Computed values

amorphous Ga-Zn-O with Ga:Zn = 2:1, O atom (neighbours Ga at 1.82 Å (which has 4 O), Ga at 1.94 Å (4 O), Ga at 1.95 Å (4 O); 1.69 Å from the defect) at an O vacancy (charge +2; the missing O was bonded to 2 Ga and 1 Zn; nearest metals Ga at 1.9 Å, Ga at 2.1 Å, Zn at 2.5 Å, Ga at 3.4 Å and Ga at 3.5 Å), broadened by 1 eV, energy scale aligned to the experimental peak of ZnO by r²SCAN with a full core hole (remark: such values missed their lab check; a learned potential made the glass) → photon energy at which the O K-edge absorption cross section first reaches 0.25 Mb 533.09 eV, intensity-weighted mean energy of the O K-edge absorption (528–548 eV) 538.64 eV, energy position of peak 1 of 3 in the O K-edge X-ray absorption near-edge structure 534.4 eV, hν at the 2nd of 3 O K-edge absorption maxima 537.2 eV, O K-edge XAS peak energy E$_{peak}$ (3rd of 3) 540.5 eV
ordered Hf$_{0.5}$Zr$_{0.5}$O$_{2}$ in Pc, No. 7, complex of substitutional Ga on the Hf site and substitutional La on the Zr site, polar orthorhombic phase, Hf and Zr in alternate (001) planes, charge -1, spin 1/2, about C1 symmetry, nucleus: O with 2 Zr at 2.04 to 2.17 Å and 1 Hf at 2.13 Å, 2.58 Å from the atom with the most spin by r²SCAN on HSE06 geometries (remark: this charge is never the stable one; in a test radical the isotropic part was over 25% off the all-electron value) → isotropic hyperfine parameter a for ¹⁷O -10.2 MHz, ¹⁷O dipolar hyperfine coupling T (A∥ = a$_{iso}$ + 2T) -8.76 MHz